DFT results

Calculations on Sb4Te3 (R-3m) with SevenNet-l3i5+D3(BJ) (machine-learned potential) yield a formation energy of -0.1 eV per atom.